Computed values

UNi4Sn (F-43m) by r²SCAN → average QTAIM atomic volume of U 18.6 Å^3, average QTAIM atomic volume of Ni 12.4 Å^3, average QTAIM atomic volume of Sn 18.0 Å^3
LaNiGa (C2/m) by r²SCAN → absolute value of the nuclear quadrupole coupling constant of nickel 36.4 MHz, highest zero-field quadrupole resonance frequency of the Ni nuclei 18.5 MHz, Ga-site V_zz -6.81 ×10²¹ V/m², Ga quadrupolar asymmetry parameter η_Q 0.96, absolute value of the nuclear quadrupole coupling constant of gallium 28.2 MHz, highest zero-field quadrupole resonance frequency of the Ga nuclei 16.1 MHz
Sr2GeSe4 (Ama2) by r2SCAN+rVV10 → shear modulus of elasticity 17.7 GPa, Young's modulus (Y) 45.2 GPa, Poisson's ratio 0.28, theoretical density 4.66 g/cm^3, K 33.0 GPa, universal anisotropy index (5G_V/G_R + K_V/K_R − 6) 0.17; vs expt.: density = 4.66 g/cm³ (orthorhombic, calculated from lattice parameters)
FrLiTe (P4/nmm) by r2SCAN shifted to the HSE06 gap+SOC → long-wavelength index of refraction 2.21, ε_inf 4.89, n(589 nm) 2.39, long-wavelength Δn 0.020, birefringence (λ = 589 nm) 0.035, direct absorption edge (α = 1 μm⁻¹) 2.55 eV
MgCrO4·5H2O (P-1) by r2SCAN+rVV10 → shear modulus of elasticity 17.3 GPa, Young's modulus (Y) 44.9 GPa, Poisson's ratio 0.30, theoretical density 2.08 g/cm^3, K 35.5 GPa, universal anisotropy index (5G_V/G_R + K_V/K_R − 6) 0.75; vs expt.: density = 1.954 g/cm³ (triclinic)
Hf3Ga (Cmcm) by r²SCAN → plasma frequency 3.90 eV, r.m.s. Fermi speed 3.51 ×10⁵ m/s, ρλ 12.1 ×10⁻¹⁶ Ω m², minimum unscreened plasma frequency 2.44 eV, plasma frequency along the direction where it is highest 5.42 eV, ρ_0λ along the best axis 6.82 ×10⁻¹⁶ Ω m²
Ga5Al6 (C2/m) by r²SCAN → calculated energy gap 0.00 eV
Y2MnPt3Si4 (P-4m2) by r²SCAN → relative change in magnetic moment per unit volumetric strain, (dM/M)/(dV/V) 0.91, K 146 GPa
Sc4Ir3Ag (R-3m) by r²SCAN → Ag-site V_zz -0.74 ×10²¹ V/m², Ag quadrupolar asymmetry parameter η_Q 0.00
GaTi5S8 (C2/m) by r²SCAN → avg. Bader charge (Ga) 0.68 e, avg. Bader charge (Ti) 1.70 e, avg. Bader charge (S) -1.15 e
C10H6I2 (Cc) by r2SCAN+rVV10 → linear pressure coefficient of E_g -82.9 meV/GPa, calculated dE_g/d ln V 0.93 eV, calculated a_V (lowest direct gap) 0.56 eV, K 11.2 GPa
Ag2P2O5F2 (C2/c) by r2SCAN+rVV10 → elastic constant C46 -1.4 GPa
Na3AuIn2 (Fd-3m) by r²SCAN → Na-site V_zz 1.15 ×10²¹ V/m², Na quadrupolar asymmetry parameter η_Q 0.62, absolute value of the nuclear quadrupole coupling constant of sodium 2.90 MHz, highest zero-field quadrupole resonance frequency of the Na nuclei 1.54 MHz, In-site V_zz -0.65 ×10²¹ V/m², In quadrupolar asymmetry parameter η_Q 0.00
Sc3Co7Zn2 (R-3m) by r²SCAN → volume per atom 13.8 Å^3/atom
ZnTaNbO6 (P-31c) by HSE → calculated smallest direct gap 4.65 eV, calculated band gap including spin-orbit coupling 4.48 eV, calculated lowest direct bandgap including spin-orbit interaction 4.65 eV
HfVPt6 (P4/mmm) by r²SCAN → free-carrier plasma energy without interband screening 3.39 eV, minimum unscreened ħω_p over polarizations 3.31 eV, solar energy absorption of an opaque layer 42 %, fraction of daylight transmitted by a 10-nm-thick film 12 %, hyperbolic spectral bandwidth Δ(ħω) 0.00 eV, avg. Im ε_inter for λ from 800 to 2500 nm 31
Ba3P (Cmcm) by r2SCAN+rVV10 → net magnetization 0.00 μB per atom
C14H14BrNO2 (Cc) by r2SCAN+rVV10 → b-axis hole effective mass 20 mₑ, hole eff. mass (15° from a) 20 mₑ
Zr2ZnGa9 (P4/mmm) by r²SCAN → ratio of absorption cross-section to particle volume for a small sphere suspended in water at wavelengths of 400 to 700 nm 8.5 μm²/μm³, ratio of absorption cross-section to particle volume for a small sphere suspended in water at wavelengths of 700 to 1350 nm 2.6 μm²/μm³
Ce4CmO9 (Imm2) by HSE → maximum magnitude of the sphere-integrated Cm moment 6.32 μ_B, max abs(m) in Ce atomic spheres 0.51 μ_B
Sr2Pt5Si3 (Ibam) by r²SCAN → calculated band gap including spin-orbit coupling 0.00 eV
Ni8Ga (I4/mmm) by r²SCAN → 450 nm reflectance 61 %, 550 nm reflectance 66 %, 633 nm reflectance 66 %, 650 nm reflectance 66 %
K4Ba2SnP4 (Cc), 119Sn Mössbauer resonance by r2SCAN+rVV10 → isomer shift at Sn nuclei (CaSnO3 or SnO2 standard) 1.51 mm/s, Mössbauer quadrupole splitting of tin 0.31 mm/s, Sn-site V_zz -3.45 ×10²¹ V/m², Sn quadrupolar asymmetry parameter η_Q 0.76
FrYZnTe3 (Cmcm) by r2SCAN+rVV10 → hull distance 0.0 meV/atom, theoretical density 5.78 g/cm^3, formation enthalpy with spin-orbit coupling -1.285 eV atom⁻¹